Computed values

DFT (r2SCAN) gives BeSiP2 (space group P-4m2, #115) a bulk modulus of 102 GPa.